Computed values

Within r2SCAN+rVV10, 1,3-dimethylimidazol-2-ylidene adsorbed on hydroxylated α-Al2O3(0001), with 15.3 bridging OH per nm² (not dissociated, surface concentration 0.73E14 cm-2) is found to have a shortest nonbonded C···H distance between adsorbate C and surface H of 1.82 Å. acetic acid adsorbed on diamond(100)-(2×1), with one H on each dimer atom (not dissociated, surface concentration 0.99E14 cm-2) was studied in r2SCAN+rVV10, where its shortest nonbonded C···H distance between adsorbate C and surface H equals 2.56 Å, its maximum change in C–O bond length upon adsorption equals -0.004 Å, its maximum change in C–H bond length upon adsorption equals 0.001 Å and its maximum change in O–H bond length upon adsorption equals 0.001 Å. CO on dried a-SiO2, free OH density 1.4 × 10¹⁴ cm⁻², with strained, exposed Si (not dissociated, surface concentration 0.69E14 cm-2) was studied in r2SCAN+rVV10 (remark: one small patch, and a learned potential made the glass; the surface is metastable, as it has a lower form; at best metastable, as a reacted form is lower in r2SCAN+rVV10), where its shortest nonbonded C···H distance between adsorbate C and surface H equals 2.20 Å and its maximum change in C–O bond length upon adsorption equals -0.001 Å. pyridine adsorbed on Si(111), with one CH3 on each top Si atom (not dissociated, surface concentration 0.87E14 cm-2) was studied in r2SCAN+rVV10, where its shortest nonbonded C···H distance between adsorbate C and surface H equals 2.88 Å.